Relaxed structures from a DFT study of the aqueous cleavage of the Si-O bond of Si(OSiH3)(OH)2-OH (a cluster model of SiO2) by two HF; 3 further explicit waters, its parts already together

They can include metastable forms and fragments. Learned potentials proposed many of the starting structures.

The reactants' complex (2 F, 14 H, 7 O and 2 Si atoms, singlet), relaxed in B3LYP-D4 in a continuum of water:
25
pbc="F F F"
O 1.113 0.04 1.175
Si -0.412 -0.512 1.216
O -0.475 -1.745 0.103
O -0.741 -1.136 2.668
Si -1.35 -0.984 4.192
O -1.523 0.632 0.892
F -1.312 0.541 -3.064
F -1.058 2.018 -1.335
O 1.555 1.903 -0.739
O 2.501 -0.157 -2.223
O 0.268 -1.316 -2.385
H 1.343 0.757 0.53
H -1.265 -2.309 0.089
H -0.302 -0.438 5.087
H -2.52 -0.074 4.178
H -1.759 -2.328 4.656
H -1.415 1.175 0.073
H -1.204 1.279 -2.233
H 0.629 2.109 -1.01
H 1.212 -0.862 -2.349
H 1.984 2.75 -0.546
H 2.84 0.117 -3.09
H 2.267 0.679 -1.744
H 0.004 -1.532 -1.435
H -0.383 -0.607 -2.705

The products' complex (2 F, 14 H, 7 O and 2 Si atoms, singlet), relaxed in B3LYP-D4 in a continuum of water:
25
pbc="F F F"
O 0.242 -0.375 1.48
Si 0.564 0.903 0.533
O -0.662 1.333 -0.423
O 1.095 2.175 1.365
Si 1.062 3.801 1.653
O 1.194 -0.612 -3.007
F 1.821 0.433 -0.376
F -2.256 -0.581 -1.045
O -0.566 -2.126 -1.824
O 0.744 -2.857 0.289
O -2.281 -1.095 1.553
H -0.726 -0.617 1.624
H -1.313 0.632 -0.723
H -0.299 4.2 2.08
H 2.038 4.083 2.728
H 1.435 4.531 0.419
H 1.659 -0.193 -2.26
H 1.879 -1.097 -3.494
H -2.887 -0.498 2.016
H -1.331 -1.465 -1.497
H 0.115 -1.568 -2.33
H 0.323 -3.559 0.81
H -0.083 -2.471 -0.995
H 0.669 -2.044 0.836
H -2.434 -0.933 0.588

An intermediate (2 F, 14 H, 7 O and 2 Si atoms, singlet), relaxed in B3LYP-D4 in a continuum of water:
25
pbc="F F F"
O 0.917 -0.691 1.026
Si 0.758 0.715 0.114
O 1.333 -0.116 -1.397
O 2.033 1.77 0
Si 2.576 3.043 0.894
O -0.72 0.997 -0.663
F 0.13 1.493 1.49
F 0.292 -2.034 -2.282
O -1.414 -1.503 2.212
O -2.639 -0.597 0.155
O -2.246 -2.415 -1.572
H 1.284 -1.447 0.546
H -1.579 -1.018 3.035
H 1.585 4.147 0.914
H 3.821 3.523 0.248
H 2.881 2.632 2.286
H -0.71 0.809 -1.614
H 2.292 -0.119 -1.537
H 0.791 -1.147 -1.872
H -2.251 -0.975 1.034
H -0.508 -1.23 1.916
H -1.978 0.114 -0.135
H -2.537 -1.349 -0.556
H -1.314 -2.28 -1.877
H -2.798 -2.321 -2.365

An intermediate (2 F, 14 H, 7 O and 2 Si atoms, singlet), relaxed in B3LYP-D4 in a continuum of water:
25
pbc="F F F"
O 0.33 1.33 0.509
Si -1.205 0.655 0.608
O -1.821 0.206 2.085
O -1.958 0.249 -0.807
Si -2.952 1.01 -1.877
O -0.415 -1.023 0.569
F -1.943 2.2 0.671
F 3.64 -0.939 1.056
O 2.475 0.296 -0.675
O 0.806 -1.701 -1.658
O 1.332 -1.55 2.442
H 0.336 2.299 0.527
H -2.331 0.902 2.524
H -2.314 2.233 -2.422
H -3.205 0.06 -2.985
H -4.244 1.372 -1.243
H 1.692 0.748 -0.245
H 0.247 -1.243 1.3
H 3.191 -0.404 0.322
H 2.998 0.988 -1.111
H 1.321 -2.478 2.726
H 1.501 -1.012 -1.581
H -0.008 -1.305 -0.308
H 0.312 -1.479 -2.464
H 2.215 -1.413 2.038

An intermediate (2 F, 14 H, 7 O and 2 Si atoms, singlet), relaxed in B3LYP-D4 in a continuum of water:
25
pbc="F F F"
O 0.959 0.513 0.418
Si 0.46 -1.271 0.657
O 2.071 -1.554 0.946
O -0.554 -0.734 1.847
Si -1.706 -1.396 2.819
O -0.117 -1.267 -0.917
F 0.031 -2.911 0.885
F 0.712 1.737 -3.441
O 2.563 1.108 -1.551
O -1.113 0.895 -2.159
O -1.06 2.286 0.23
H -1.787 2.183 0.866
H 2.283 -2.487 1.094
H -2.308 -0.287 3.596
H -1.112 -2.38 3.757
H -2.763 -2.059 2.017
H -0.775 0.055 -1.746
H -1.231 1.497 -1.387
H -0.497 -2.111 -1.205
H 3.077 0.339 -1.842
H 1.983 1.336 -2.312
H -0.11 1.376 -2.888
H 1.59 0.726 -0.346
H -0.817 3.226 0.263
H 0.222 1.18 0.399

The products' complex (2 F, 14 H, 7 O and 2 Si atoms, singlet), relaxed in B3LYP-D4 in a continuum of water:
25
pbc="F F F"
O -0.186 -0.669 1.7
Si 0.365 0.854 1.871
O -0.852 1.878 2.111
O 1.324 1.27 0.639
Si 1.746 1.106 -0.949
O -1.964 2.936 -0.025
F -2.741 0.78 -1.445
F 1.272 0.918 3.199
O -1.931 -1.2 -0.405
O 1.517 -2.483 0.692
O 0.06 -2.462 -1.693
H 2.434 -2.165 0.636
H -1.287 2.302 1.31
H 0.527 0.957 -1.777
H 2.608 -0.089 -1.106
H 2.488 2.322 -1.346
H -2.246 2.183 -0.594
H -1.445 -0.971 0.421
H 1.572 -3.339 1.146
H -2.368 -0.097 -0.988
H -1.24 -1.65 -0.969
H 0.459 -1.369 1.406
H -1.3 3.413 -0.548
H 0.513 -1.919 -2.357
H 0.677 -2.504 -0.928

The reactants' complex (2 F, 14 H, 7 O and 2 Si atoms, singlet), relaxed in B3LYP-D4 in a continuum of water:
25
pbc="F F F"
O -1.219 2.552 -1.561
Si -0.273 1.358 -0.976
O -0.356 -0.045 -1.793
O -0.572 1.095 0.587
Si -1.115 1.487 2.092
O 1.275 1.867 -1.241
F 3.408 0.617 -1.627
F -2.179 -1.747 -0.965
O 1.848 -1.772 -1.334
O 1.179 -1.978 1.303
O -1.417 -2.434 1.18
H -2.153 2.6 -1.307
H -1.067 -0.688 -1.54
H -1.784 0.297 2.666
H 0.038 1.875 2.936
H -2.076 2.612 1.998
H 1.49 2.802 -1.092
H 2.573 1.104 -1.481
H -1.851 -2.046 -0.002
H 1.078 -1.233 -1.612
H 2.599 -1.161 -1.441
H 1.48 -1.888 0.361
H 1.381 -1.123 1.715
H -0.432 -2.234 1.26
H -1.854 -1.917 1.876
